{"formula": "La5Si3", "sg": "No. 140", "xc": "revTPSS", "spin moment of La [μB]": 0.00}